Relaxed structures from a DFT study of Re on Si's site at the Frank partial of interstitial type in Si (Fd-3m)

They can include metastable forms and reference structures, such as a clean host or a free molecule. Learned potentials proposed many of the starting structures, and made any amorphous part.

The defect in the dipole's cell (ReSi623, charge -1), relaxed in r2SCAN:
624
Lattice="20.0514 -20.3168 -0.0005 20.2121 20.3168 -0.0013 0 0 15.3992" pbc="T T T"
Si 25.359 -12.392 0.017
Si 25.374 -10.049 0.05
Si 18.652 -9.759 0.018
Si 14.122 -9.158 0.007
Si 20.9 -9.01 0.035
Si 14.138 -6.768 0.043
Si 25.578 6.772 0.03
Si 18.8 9.018 0.033
Si 25.588 9.168 -0.002
Si 21.05 9.767 0.013
Si 14.331 12.406 0.02
Si 27.658 -9.518 0.089
Si 27.652 -7.136 0.1
Si 20.927 -6.66 0.069
Si 29.914 -6.556 0.101
Si 23.205 -5.971 0.084
Si 16.372 -5.897 0.064
Si 29.941 -4.161 0.14
Si 23.258 -3.598 0.113
Si 16.387 -3.517 0.111
Si 25.54 -2.879 0.134
Si 11.8 -2.813 0.118
Si 18.665 -2.738 0.116
Si 21.05 2.745 0.11
Si 28.024 2.707 0.054
Si 23.333 3.516 0.095
Si 16.456 3.603 0.129
Si 23.342 5.899 0.052
Si 16.498 5.979 0.091
Si 9.778 6.561 0.124
Si 18.779 6.667 0.069
Si 12.043 7.143 0.109
Si 12.039 9.525 0.09
Si 14.321 10.061 0.052
Si 25.664 -0.45 0.214
Si 18.717 -0.366 0.176
Si 20.994 0.372 0.168
Si 14.168 2.893 0.159
Si 9.758 4.164 0.172
Re 28.025 0.249 0.256
Si 14.176 0.472 0.272
Si 11.914 -0.296 0.424
Si 8.295 -1.34 1.477
Si 6.006 -1.136 1.605
Si 31.539 1.451 1.641
Si 33.692 -1.11 1.676
Si 5.949 1.125 1.663
Si 33.78 1.153 1.704
Si 22.076 18.349 1.743
Si 19.74 -19.146 1.767
Si 6.384 -4.768 1.843
Si 8.502 -3.635 1.841
Si 35.807 -1.94 1.754
Si 3.839 1.955 1.75
Si 37.805 1.98 1.758
Si 22.127 16.007 1.839
Si 19.927 19.158 1.765
Si 24.117 -16.062 1.875
Si 17.56 -15.994 1.852
Si 19.755 -15.203 1.865
Si 26.444 -13.251 1.941
Si 13.096 -13.186 1.882
Si 19.757 -12.871 1.903
Si 15.276 -12.22 1.899
Si 21.991 -12.143 1.921
Si 15.281 -9.866 1.93
Si 10.811 -9.572 1.896
Si 17.508 -9.013 1.947
Si 10.857 -7.194 1.891
Si 33.323 -4.715 1.901
Si 35.621 -4.243 1.877
Si 31.204 3.726 1.861
Si 6.362 4.739 1.899
Si 33.323 4.811 1.863
Si 26.747 6.005 1.94
Si 28.846 7.215 1.887
Si 22.2 9.024 1.939
Si 28.89 9.593 1.893
Si 24.429 9.881 1.918
Si 17.703 12.155 1.918
Si 24.432 12.24 1.885
Si 19.938 12.883 1.897
Si 26.614 13.222 1.867
Si 13.248 13.273 1.941
Si 19.932 15.214 1.858
Si 28.742 -10.437 2.018
Si 22.016 -9.807 1.957
Si 24.291 -9.177 1.977
Si 30.998 -7.487 2.018
Si 24.317 -6.813 2.006
Si 17.525 -6.653 1.984
Si 26.597 -6.188 2.028
Si 12.979 -6.031 1.971
Si 19.787 -5.878 1.997
Si 26.644 -3.78 2.045
Si 12.969 -3.594 2.033
Si 19.825 -3.515 2.034
Si 22.113 -2.785 2.04
Si 15.23 -2.736 2.043
Si 24.505 2.725 2.011
Si 19.894 3.525 2.031
Si 26.782 3.542 1.96
Si 19.924 5.889 1.995
Si 13.11 6.207 2.037
Si 22.189 6.661 1.973
Si 15.39 6.827 2.012
Si 8.696 7.499 2.033
Si 15.41 9.192 1.978
Si 17.686 9.819 1.955
Si 10.956 10.449 2.016
Si 28.921 -3.127 2.087
Si 22.155 -0.41 2.088
Si 24.439 0.332 2.094
Si 17.576 0.42 2.109
Si 17.603 2.797 2.055
Si 10.792 3.155 2.132
Si 13.072 3.799 2.074
Si 15.308 -0.341 2.168
Si 28.929 -0.655 2.307
Si 10.872 0.717 2.424
Si 8.82 -0.07 3.34
Si 30.924 0.084 3.421
Si 5.027 -1.926 3.553
Si 7.146 1.595 3.584
Si 34.716 1.951 3.64
Si 20.751 -18.344 3.7
Si 32.589 -1.566 3.652
Si 2.87 -1.16 3.659
Si 36.822 -1.144 3.683
Si 2.838 1.154 3.676
Si 36.852 1.17 3.701
Si 18.911 18.355 3.694
Si 20.831 -16.001 3.786
Si 23.048 -15.264 3.803
Si 16.476 -15.221 3.786
Si 16.44 -12.9 3.82
Si 23.081 -12.949 3.843
Si 18.651 -12.095 3.833
Si 11.957 -10.228 3.824
Si 9.707 -6.54 3.805
Si 5.179 -4.216 3.758
Si 9.726 -4.15 3.79
Si 32.257 -3.853 3.828
Si 7.444 3.88 3.821
Si 29.97 4.191 3.802
Si 34.522 4.242 3.777
Si 29.986 6.573 3.814
Si 32.126 7.727 3.807
Si 25.589 9.163 3.84
Si 27.742 10.249 3.817
Si 21.05 12.109 3.824
Si 27.784 12.614 3.797
Si 23.263 12.917 3.806
Si 16.613 12.96 3.841
Si 23.224 15.24 3.768
Si 16.642 15.274 3.803
Si 18.859 16.011 3.781
Si 25.36 -12.391 3.867
Si 25.377 -10.047 3.899
Si 18.656 -9.754 3.869
Si 27.661 -9.515 3.939
Si 14.119 -9.162 3.858
Si 20.904 -9.005 3.885
Si 27.66 -7.132 3.948
Si 14.137 -6.771 3.893
Si 20.931 -6.653 3.919
Si 23.21 -5.962 3.933
Si 16.372 -5.897 3.913
Si 27.909 2.832 3.94
Si 23.34 3.517 3.929
Si 23.343 5.899 3.898
Si 16.498 5.979 3.939
Si 18.779 6.667 3.916
Si 25.582 6.763 3.864
Si 18.8 9.019 3.881
Si 12.039 9.526 3.938
Si 21.05 9.767 3.86
Si 14.322 10.06 3.901
Si 14.333 12.405 3.865
Si 29.923 -6.548 3.957
Si 29.944 -4.149 3.985
Si 23.261 -3.585 3.962
Si 16.387 -3.517 3.96
Si 25.549 -2.871 3.978
Si 11.799 -2.813 3.968
Si 18.667 -2.737 3.962
Si 18.723 -0.365 4.023
Si 21.004 0.373 4.006
Si 21.054 2.746 3.955
Si 14.168 2.893 4.007
Si 16.455 3.603 3.976
Si 9.757 4.164 4.022
Si 9.778 6.561 3.973
Si 12.042 7.143 3.958
Si 25.558 -0.447 4.062
Si 14.174 0.471 4.119
Si 27.83 0.326 4.176
Si 11.913 -0.296 4.271
Si 8.289 -1.34 5.327
Si 31.42 1.356 5.384
Si 6 -1.137 5.458
Si 5.944 1.125 5.516
Si 33.703 1.157 5.522
Si 19.76 -19.149 5.635
Si 35.864 -1.944 5.632
Si 33.766 -1.104 5.584
Si 3.832 1.953 5.606
Si 37.833 1.98 5.636
Si 22.075 18.347 5.595
Si 19.926 19.156 5.62
Si 24.116 -16.064 5.726
Si 17.566 -15.994 5.706
Si 19.759 -15.203 5.718
Si 13.086 -13.204 5.729
Si 15.269 -12.229 5.747
Si 10.81 -9.571 5.747
Si 10.856 -7.193 5.74
Si 6.382 -4.767 5.693
Si 33.332 -4.728 5.749
Si 35.628 -4.244 5.729
Si 8.501 -3.635 5.692
Si 31.197 3.657 5.698
Si 6.361 4.738 5.748
Si 33.314 4.788 5.708
Si 28.84 7.222 5.745
Si 28.886 9.598 5.745
Si 24.431 12.24 5.733
Si 19.939 12.882 5.747
Si 26.612 13.224 5.717
Si 19.935 15.214 5.71
Si 22.129 16.005 5.69
Si 26.443 -13.253 5.79
Si 19.759 -12.871 5.755
Si 21.993 -12.143 5.771
Si 15.277 -9.872 5.78
Si 22.015 -9.807 5.807
Si 24.29 -9.179 5.826
Si 17.505 -9.016 5.797
Si 17.523 -6.655 5.834
Si 12.978 -6.031 5.821
Si 19.786 -5.879 5.846
Si 19.922 5.891 5.842
Si 26.724 6.044 5.808
Si 22.187 6.663 5.818
Si 22.198 9.026 5.787
Si 15.411 9.191 5.827
Si 17.687 9.818 5.805
Si 24.428 9.88 5.762
Si 17.705 12.154 5.768
Si 13.254 13.263 5.793
Si 28.742 -10.44 5.867
Si 31.003 -7.491 5.867
Si 24.314 -6.814 5.854
Si 26.594 -6.193 5.874
Si 26.634 -3.784 5.897
Si 12.968 -3.595 5.882
Si 19.82 -3.516 5.883
Si 28.913 -3.14 5.941
Si 22.109 -2.785 5.89
Si 15.229 -2.737 5.891
Si 22.142 -0.409 5.939
Si 24.48 2.746 5.873
Si 17.601 2.798 5.902
Si 19.892 3.526 5.875
Si 26.739 3.606 5.855
Si 13.073 3.798 5.923
Si 13.111 6.205 5.885
Si 15.391 6.827 5.861
Si 8.696 7.497 5.883
Si 10.957 10.445 5.865
Si 15.305 -0.341 6.015
Si 24.416 0.348 5.969
Si 17.571 0.421 5.952
Si 10.793 3.155 5.981
Si 28.842 -0.697 6.203
Si 10.875 0.717 6.272
Si 8.825 -0.07 7.186
Si 30.857 0.082 7.236
Si 5.019 -1.926 7.407
Si 7.152 1.595 7.431
Si 32.534 -1.578 7.483
Si 2.86 -1.161 7.517
Si 2.839 1.152 7.538
Si 36.805 1.172 7.543
Si 34.65 1.941 7.474
Si 20.753 -18.347 7.57
Si 20.832 -16.003 7.639
Si 16.469 -15.229 7.636
Si 5.178 -4.216 7.61
Si 9.726 -4.149 7.639
Si 36.845 -1.141 7.561
Si 29.974 4.166 7.643
Si 34.512 4.235 7.628
Si 27.783 12.616 7.648
Si 23.224 15.238 7.621
Si 18.86 16.011 7.633
Si 18.928 18.355 7.561
Si 23.048 -15.264 7.654
Si 23.08 -12.95 7.693
Si 16.434 -12.906 7.669
Si 25.359 -12.393 7.716
Si 18.646 -12.099 7.682
Si 11.957 -10.232 7.672
Si 25.375 -10.05 7.748
Si 18.652 -9.758 7.718
Si 14.118 -9.165 7.707
Si 20.9 -9.009 7.734
Si 14.135 -6.773 7.742
Si 9.707 -6.539 7.655
Si 32.253 -3.87 7.672
Si 7.445 3.88 7.669
Si 29.991 6.558 7.657
Si 25.564 6.789 7.726
Si 32.125 7.72 7.655
Si 18.8 9.019 7.733
Si 25.58 9.18 7.696
Si 21.05 9.767 7.711
Si 27.74 10.253 7.669
Si 21.05 12.109 7.676
Si 14.338 12.4 7.718
Si 23.263 12.915 7.657
Si 16.616 12.958 7.693
Si 16.644 15.273 7.655
Si 27.659 -9.52 7.788
Si 27.655 -7.137 7.796
Si 20.925 -6.658 7.768
Si 29.92 -6.557 7.803
Si 23.204 -5.969 7.782
Si 16.37 -5.899 7.762
Si 29.939 -4.159 7.832
Si 23.246 -3.593 7.814
Si 16.384 -3.519 7.809
Si 25.533 -2.885 7.831
Si 11.8 -2.813 7.818
Si 18.662 -2.739 7.811
Si 21.038 2.749 7.806
Si 27.899 2.828 7.793
Si 23.316 3.529 7.789
Si 16.457 3.603 7.827
Si 23.331 5.91 7.751
Si 16.499 5.98 7.789
Si 9.779 6.56 7.823
Si 18.78 6.667 7.767
Si 12.044 7.138 7.806
Si 12.042 9.519 7.785
Si 14.325 10.056 7.751
Si 25.523 -0.462 7.933
Si 18.707 -0.366 7.868
Si 20.98 0.377 7.851
Si 14.169 2.894 7.857
Si 9.758 4.163 7.871
Si 14.176 0.472 7.969
Si 11.915 -0.296 8.121
Si 27.787 0.305 8.054
Si 8.296 -1.339 9.175
Si 6.008 -1.137 9.305
Si 31.356 1.34 9.253
Si 33.708 -1.112 9.431
Si 5.957 1.125 9.365
Si 33.647 1.149 9.37
Si 19.722 -19.149 9.488
Si 6.384 -4.767 9.543
Si 8.502 -3.635 9.541
Si 35.822 -1.939 9.479
Si 3.848 1.954 9.455
Si 37.781 1.974 9.49
Si 22.127 16.005 9.542
Si 22.067 18.348 9.458
Si 19.915 19.156 9.494
Si 24.118 -16.062 9.576
Si 17.559 -15.999 9.557
Si 19.754 -15.207 9.567
Si 26.444 -13.253 9.64
Si 13.081 -13.208 9.579
Si 19.754 -12.875 9.604
Si 15.264 -12.233 9.597
Si 21.988 -12.147 9.62
Si 15.274 -9.875 9.629
Si 10.81 -9.574 9.595
Si 17.502 -9.02 9.646
Si 10.856 -7.195 9.589
Si 33.333 -4.731 9.599
Si 35.625 -4.244 9.577
Si 31.186 3.649 9.552
Si 6.363 4.738 9.598
Si 33.307 4.782 9.56
Si 28.843 7.211 9.59
Si 22.197 9.026 9.641
Si 28.888 9.591 9.591
Si 24.425 9.885 9.621
Si 17.703 12.156 9.623
Si 24.431 12.243 9.587
Si 19.938 12.883 9.6
Si 26.612 13.225 9.568
Si 13.253 13.259 9.642
Si 19.932 15.215 9.564
Si 28.742 -10.443 9.716
Si 22.011 -9.811 9.656
Si 24.286 -9.185 9.675
Si 31.005 -7.508 9.707
Si 24.306 -6.822 9.704
Si 17.519 -6.658 9.683
Si 26.587 -6.206 9.723
Si 12.978 -6.032 9.67
Si 19.781 -5.883 9.696
Si 26.619 -3.799 9.746
Si 12.968 -3.595 9.732
Si 19.812 -3.52 9.733
Si 22.098 -2.79 9.741
Si 15.229 -2.737 9.742
Si 24.462 2.749 9.723
Si 19.89 3.527 9.734
Si 26.722 3.614 9.701
Si 19.921 5.891 9.696
Si 26.718 6.05 9.654
Si 13.111 6.206 9.736
Si 22.185 6.663 9.678
Si 15.391 6.828 9.713
Si 8.696 7.495 9.732
Si 15.411 9.192 9.681
Si 17.687 9.819 9.657
Si 10.959 10.434 9.71
Si 28.897 -3.162 9.784
Si 22.1 -0.412 9.783
Si 17.573 0.421 9.807
Si 24.353 0.353 9.809
Si 17.6 2.798 9.755
Si 10.794 3.155 9.831
Si 13.073 3.798 9.774
Si 15.306 -0.341 9.866
Si 28.816 -0.719 10.05
Si 10.877 0.717 10.122
Si 8.827 -0.071 11.037
Si 30.797 0.074 11.139
Si 5.033 -1.927 11.254
Si 7.156 1.595 11.284
Si 34.571 1.923 11.35
Si 20.759 -18.345 11.401
Si 32.495 -1.574 11.351
Si 2.878 -1.16 11.362
Si 36.774 -1.145 11.431
Si 2.844 1.153 11.376
Si 36.744 1.169 11.402
Si 18.876 18.359 11.421
Si 20.831 -16.002 11.487
Si 23.047 -15.265 11.503
Si 16.462 -15.234 11.483
Si 23.079 -12.951 11.542
Si 16.428 -12.911 11.519
Si 18.641 -12.103 11.532
Si 11.956 -10.232 11.522
Si 9.707 -6.54 11.504
Si 5.18 -4.217 11.46
Si 9.727 -4.15 11.489
Si 32.252 -3.873 11.519
Si 7.447 3.881 11.52
Si 29.97 4.161 11.499
Si 34.505 4.225 11.479
Si 29.991 6.555 11.508
Si 32.123 7.721 11.505
Si 25.584 9.174 11.548
Si 27.742 10.25 11.517
Si 21.051 12.108 11.527
Si 27.784 12.614 11.496
Si 23.264 12.917 11.509
Si 16.61 12.964 11.545
Si 23.224 15.239 11.471
Si 16.635 15.279 11.511
Si 18.851 16.014 11.486
Si 25.358 -12.396 11.566
Si 25.373 -10.053 11.598
Si 18.649 -9.762 11.568
Si 27.656 -9.527 11.638
Si 14.117 -9.165 11.556
Si 20.897 -9.013 11.584
Si 27.652 -7.147 11.644
Si 14.135 -6.773 11.592
Si 20.92 -6.663 11.618
Si 29.921 -6.592 11.64
Si 23.198 -5.975 11.632
Si 16.37 -5.9 11.613
Si 29.946 -4.211 11.645
Si 27.873 2.843 11.636
Si 23.338 5.904 11.606
Si 16.498 5.979 11.64
Si 18.778 6.667 11.619
Si 25.573 6.779 11.586
Si 18.8 9.018 11.584
Si 12.04 9.522 11.638
Si 21.049 9.767 11.563
Si 14.322 10.062 11.604
Si 14.331 12.408 11.575
Si 23.237 -3.601 11.665
Si 16.384 -3.519 11.66
Si 25.52 -2.895 11.677
Si 11.8 -2.813 11.668
Si 18.662 -2.739 11.665
Si 18.711 -0.366 11.725
Si 20.986 0.374 11.718
Si 21.046 2.747 11.662
Si 14.168 2.893 11.708
Si 23.329 3.522 11.658
Si 16.455 3.603 11.678
Si 9.759 4.164 11.722
Si 9.779 6.561 11.673
Si 12.044 7.141 11.658
Si 25.434 -0.475 11.757
Si 27.654 0.327 11.792
Si 14.177 0.472 11.821
Si 11.915 -0.296 11.972
Si 8.299 -1.34 13.026
Si 6.011 -1.137 13.156
Si 5.953 1.125 13.213
Si 31.236 1.301 13.229
Si 19.74 -19.148 13.317
Si 33.548 1.145 13.257
Si 3.843 1.954 13.301
Si 37.806 1.978 13.307
Si 22.078 18.347 13.293
Si 19.93 19.157 13.319
Si 24.118 -16.062 13.425
Si 17.559 -15.996 13.403
Si 19.754 -15.204 13.415
Si 13.078 -13.21 13.429
Si 15.262 -12.234 13.446
Si 10.811 -9.571 13.445
Si 10.857 -7.193 13.439
Si 6.385 -4.769 13.393
Si 35.609 -4.235 13.431
Si 8.503 -3.636 13.391
Si 35.731 -1.923 13.358
Si 33.587 -1.111 13.353
Si 31.176 3.644 13.415
Si 6.362 4.739 13.448
Si 33.299 4.779 13.401
Si 28.849 7.216 13.443
Si 28.891 9.593 13.439
Si 24.432 12.24 13.437
Si 19.938 12.882 13.448
Si 26.614 13.222 13.417
Si 19.932 15.214 13.411
Si 22.127 16.005 13.39
Si 26.443 -13.253 13.49
Si 19.755 -12.873 13.453
Si 21.99 -12.144 13.47
Si 15.274 -9.876 13.479
Si 22.013 -9.809 13.506
Si 24.289 -9.182 13.525
Si 17.502 -9.02 13.496
Si 17.52 -6.658 13.534
Si 12.979 -6.03 13.52
Si 19.782 -5.883 13.548
Si 33.315 -4.711 13.467
Si 19.922 5.89 13.546
Si 26.738 6.03 13.51
Si 22.187 6.662 13.528
Si 22.199 9.025 13.49
Si 15.41 9.192 13.53
Si 17.686 9.818 13.506
Si 24.428 9.882 13.471
Si 17.703 12.155 13.47
Si 13.244 13.275 13.499
Si 28.741 -10.441 13.568
Si 30.998 -7.499 13.569
Si 24.31 -6.817 13.554
Si 26.593 -6.203 13.571
Si 26.622 -3.791 13.599
Si 12.969 -3.594 13.582
Si 19.816 -3.52 13.584
Si 28.941 -3.216 13.582
Si 22.103 -2.79 13.598
Si 15.23 -2.736 13.593
Si 22.131 -0.414 13.646
Si 24.493 2.725 13.582
Si 17.601 2.797 13.605
Si 19.891 3.525 13.585
Si 26.76 3.585 13.595
Si 13.073 3.799 13.624
Si 13.11 6.206 13.587
Si 15.39 6.827 13.562
Si 8.695 7.496 13.583
Si 10.956 10.441 13.565
Si 28.564 -0.812 13.714
Si 15.306 -0.341 13.718
Si 24.398 0.327 13.711
Si 17.573 0.421 13.66
Si 10.793 3.156 13.681
Si 10.876 0.718 13.973
Si 8.826 -0.069 14.888
Si 5.029 -1.927 15.102
Si 7.153 1.595 15.133
Si 34.64 1.943 15.147
Si 20.754 -18.344 15.246
Si 2.872 -1.16 15.208
Si 36.822 -1.14 15.239
Si 2.84 1.153 15.224
Si 36.796 1.175 15.218
Si 18.91 18.355 15.244
Si 20.831 -16.001 15.335
Si 16.462 -15.229 15.332
Si 5.18 -4.216 15.308
Si 9.727 -4.151 15.339
Si 32.276 -1.479 15.254
Si 30.51 0.289 15.254
Si 29.966 4.219 15.346
Si 34.504 4.236 15.322
Si 27.786 12.612 15.346
Si 23.224 15.239 15.319
Si 18.853 16.012 15.331
Si 23.047 -15.263 15.352
Si 16.432 -12.906 15.367
Si 23.08 -12.95 15.392
Si 18.645 -12.099 15.381
Si 11.963 -10.221 15.372
Si 9.708 -6.54 15.355
Si 32.243 -3.813 15.387
Si 7.445 3.881 15.37
Si 30.01 6.58 15.359
Si 32.134 7.738 15.357
Si 27.744 10.248 15.366
Si 21.051 12.108 15.375
Si 23.264 12.917 15.357
Si 16.611 12.962 15.39
Si 16.635 15.276 15.353
